When H2O adsorbed on a full inhibitor layer of butylphosphonic acid (bound by BuPO3H2 + OH* → PC4H10O3* + H2O; 3.3 per nm²) on amorphous HfO2 with 6.7 OH per nm² (1.19 nm² cell, gas at 10 Pa) is calculated with transition-state theory on HSE06-D3(BJ)//r2SCAN+rVV10 (remark: r2SCAN+rVV10 missed its lab check on layers' densities and losses; includes a rearrangement of the surface; one patch of a glass that a learned potential made), the log10 of the equilibrium fractional coverage by the intact molecule, ignoring reactions (250 °C) is -5.8.

When the reaction SiH2* → SiH* + H* (decomposition of an adsorbed fragment; the group's H moves to a surface Si atom that is bonded to its site) bridging neighbouring atoms of two dimers in one row (Si and Si) on otherwise clean Si(001)-2×1 with one P atom in the nearest like top site not bonded to the site (2.36 nm² surface cell) is calculated with HSE06-D3(BJ)//r2SCAN+rVV10 (remark: r2SCAN+rVV10 missed its lab check on barriers; a structure isn't fully relaxed), the reverse barrier is 1.01 eV.

We ran PBEsol on a supported Ru_6 cluster on 1L SnS2 (1T polytype) (lowest-energy geometry found, no chemical reaction with the support) (remark: the same calculation in r2SCAN+rVV10 missed its lab check; a larger cell may hold a lower, longer shape; rests on an intact structure that is metastable against reacting with the surface) and found that its binding energy per atom against isolated adatoms (positive if bound) is -0.22 eV, its energy per atom relative to the bulk metal is 1.82 eV and its binding energy per atom against free atoms (positive if bound) is 5.95 eV.

When gaseous PtCl4⁺ (doublet, rearranged, cation of: platinum tetrachloride) is calculated with r2SCAN-D4//ωB97X-D3(BJ) (remark: a ground state's spin is unsure), the electronic energy of the quartet relative to the doublet is -0.35 eV.

We ran HSE06-D3(BJ)//r2SCAN+rVV10 on the etch reaction LaF3(s) + CO(g) → LaF3(CO)(g) of crystalline LaF3 (P-3c1) (remark: only r2SCAN+rVV10 has a lab check's verdict) and found that its overall reaction energy per atom removed is 4.07 eV.

When gaseous BF2(OH2) (name: aquadifluoroboron) is calculated with B2GP-PLYP-D3(BJ)//ωB97X-D3(BJ) (remark: not checked against measurements), the vertical ionization energy is 8.12 eV, the adiabatic ionization energy is 5.70 eV, the vertical electron affinity is 0.09 eV, the adiabatic electron affinity (the anion is in loosely held pieces) is 1.48 eV and the anion vertical detachment energy (the anion is in loosely held pieces) is 2.24 eV.

When fluorinated cubic bixbyite In2O3(111) (initial bridging F density 3.4 nm⁻²) at an adsorbed HF coverage of 2.3 nm⁻² (1.78 nm² surface cell) is calculated with r2SCAN+rVV10 (remark: a rebuilt layer, which a real surface needn't reach; from a provisional projection), the mean H-O ICOHP (added H bonded to 1 O) is -9.35 eV and the mean H-O bond order ICOBI (added H bonded to 1 O) is 0.76.

We ran HSE06 on r2SCAN geometries on an O atom (bonded to 2 Ga and 1 Zn; 2.90 Å from the defect) at interstitial H (charge -1; as H on metal; nearest metals Zn at 1.5 Å, Zn at 1.9 Å, Zn at 2.3 Å, In at 2.7 Å and Zn at 3.3 Å) in a-In–Ga–Zn–O with cation ratio In:Ga:Zn = 2:1:2 (remark: such values missed their lab check; a learned potential made the glass; usually not the lowest form at this charge; includes a lasting rearrangement of the glass) and found that its quadrupole coupling C_Q of ¹⁷O is 4.06 MHz.